Simulation summary

r2SCAN with the gap of HSE06, with independent particles gives pyrite-type MgSe₂ a k (film, λ = 193 nm) of 1.40 and a film refractive index at 193 nm of 2.98.
r2SCAN, with independent particles gives Sr2NiO4 (Fd-3m) a k (film, λ = 193 nm) of 0.33 and a film refractive index at 193 nm of 1.65.
r2SCAN+D4 with the gap of HSE06, with independent particles gives orthorhombic La₂HPO₂ (Cmcm, orthorhombic) a k (film, λ = 193 nm) of 1.18 and a film refractive index at 193 nm of 2.56.
r2SCAN, with independent particles gives orthorhombic Mo₂IrB₂ (Pnnm, orthorhombic) a k (film, λ = 193 nm) of 2.37, a film refractive index at 193 nm of 1.90 and a thickness needed to block 193 nm light to OD 3 of 45 nm.
r2SCAN+rVV10, with independent particles gives monoclinic HgIn₄Te₃ (P2/c, monoclinic) a k (film, λ = 193 nm) of 1.76 and a film refractive index at 193 nm of 0.92.
r2SCAN, with independent particles predicts that tetragonal RuPt₅ (P4/mmm, tetragonal) has a k (film, λ = 193 nm) of 1.42 and a film refractive index at 193 nm of 1.17.
r2SCAN+U with the gap of HSE06, with independent particles gives triclinic Cu₂ZnTi₂Ta₂O₁₂ (P1, triclinic) a k (film, λ = 193 nm) of 1.07 and a film refractive index at 193 nm of 2.50.
r2SCAN, with independent particles predicts that tetragonal LaAsO (I4₁/amd, tetragonal) has a k (film, λ = 193 nm) of 1.82, a film refractive index at 193 nm of 1.91 and a thickness needed to block 193 nm light to OD 3 of 58 nm.
r2SCAN+rVV10 with the gap of HSE06, with independent particles predicts that orthorhombic LiGe₃N₄ (Pbca, orthorhombic) has a k (film, λ = 193 nm) of 0.92 and a film refractive index at 193 nm of 2.69.
r2SCAN with the gap of HSE06, with independent particles gives monoclinic Al₃Ti₄Ta₂NbO₂₀ (Cm, monoclinic) a k (film, λ = 193 nm) of 1.14 and a film refractive index at 193 nm of 2.19.
r2SCAN, with independent particles predicts that La3MoC3 (P63/m) has a k (film, λ = 193 nm) of 1.60 and a film refractive index at 193 nm of 1.75.
r2SCAN with the gap of HSE06, with independent particles gives orthorhombic SiSeS (I2₁2₁2₁, orthorhombic) a k (film, λ = 193 nm) of 2.00 and a film refractive index at 193 nm of 2.76.
r2SCAN with the gap of HSE06, with independent particles gives monoclinic ZnAs₂Cl₂ (P2/m, monoclinic) a k (film, λ = 193 nm) of 1.24 and a film refractive index at 193 nm of 1.96.
r2SCAN, with independent particles predicts that monoclinic BaReOs₃Si₄ (P2₁/m, monoclinic) has a k (film, λ = 193 nm) of 2.06, a film refractive index at 193 nm of 2.27 and a thickness needed to block 193 nm light to OD 3 of 50 nm.
r2SCAN with the gap of HSE06, with independent particles gives orthorhombic Ni₂CrWO₈ (Pmma, orthorhombic) a k (film, λ = 193 nm) of 1.06 and a film refractive index at 193 nm of 2.22.
r2SCAN with the gap of HSE06, with independent particles gives Cs2GaAlSe4 (C2) a k (film, λ = 193 nm) of 1.60 and a film refractive index at 193 nm of 2.56.
r2SCAN+U with the gap of HSE06, with independent particles predicts that Cu2WO4 (I41/amd) has a k (film, λ = 193 nm) of 0.80 and a film refractive index at 193 nm of 2.02.
r2SCAN with the gap of HSE06, with independent particles predicts that monoclinic KNaGdScS₄ (P2₁/c, monoclinic) has a k (film, λ = 193 nm) of 1.21 and a film refractive index at 193 nm of 2.15.
r2SCAN, with independent particles gives Nb2Mn3Ni (P63/mmc) a k (film, λ = 193 nm) of 2.34, a film refractive index at 193 nm of 1.03 and a thickness needed to block 193 nm light to OD 3 of 48 nm.
r2SCAN with the gap of HSE06, with independent particles gives trigonal KTaSb₂O₆ (P-3m1, trigonal) a k (film, λ = 193 nm) of 1.22 and a film refractive index at 193 nm of 1.99.
r2SCAN, with independent particles predicts that monoclinic Mg₅Al₇O₁₆ (P2/m, monoclinic) has a k (film, λ = 193 nm) of 0.08 and a film refractive index at 193 nm of 1.93.
r2SCAN with the gap of HSE06, with independent particles predicts that Cs4Dy3BiS8 (R-3m) has a k (film, λ = 193 nm) of 1.09 and a film refractive index at 193 nm of 2.09.
r2SCAN, with independent particles gives tetragonal ReRu₂Al₃Ge₂ (P-4n2, tetragonal) a k (film, λ = 193 nm) of 2.79, a film refractive index at 193 nm of 2.30 and a thickness needed to block 193 nm light to OD 3 of 37 nm.
r2SCAN, with independent particles gives monoclinic Mn₄GeSi₃ (Pm, monoclinic) a k (film, λ = 193 nm) of 2.65, a film refractive index at 193 nm of 1.85 and a thickness needed to block 193 nm light to OD 3 of 40 nm.
r2SCAN, with independent particles predicts that ThAu2Sn (Fm-3m) has a k (film, λ = 193 nm) of 1.79, a film refractive index at 193 nm of 1.53 and a thickness needed to block 193 nm light to OD 3 of 61 nm.
r2SCAN with the gap of HSE06, with independent particles gives beta-NaFeO2-type lithium gallium sulfide a k (film, λ = 193 nm) of 1.16 and a film refractive index at 193 nm of 2.82.
r2SCAN with the gap of HSE06, with independent particles predicts that monoclinic dysprosium titanate (P2₁, monoclinic) has a k (film, λ = 193 nm) of 1.24 and a film refractive index at 193 nm of 2.38.
r2SCAN+rVV10 with the gap of HSE06, with independent particles predicts that triclinic BaBi₂O₄ (P-1, triclinic) has a k (film, λ = 193 nm) of 1.26 and a film refractive index at 193 nm of 2.25.
r2SCAN with the gap of HSE06, with independent particles gives SrCu2S2 (P-3m1) a k (film, λ = 193 nm) of 1.03 and a film refractive index at 193 nm of 2.30.
r2SCAN, with independent particles gives La3Mg2N4 (R-3m) a k (film, λ = 193 nm) of 1.36 and a film refractive index at 193 nm of 2.11.
r2SCAN with the gap of HSE06, with independent particles gives cubic Ba₁₆InGa₇Nb₈O₄₈ (Fm-3m, cubic) a k (film, λ = 193 nm) of 1.22 and a film refractive index at 193 nm of 2.24.
r2SCAN+rVV10, with independent particles predicts that orthorhombic Re₂AlB₂ (Cmmm, orthorhombic) has a k (film, λ = 193 nm) of 2.15, a film refractive index at 193 nm of 2.77 and a thickness needed to block 193 nm light to OD 3 of 47 nm.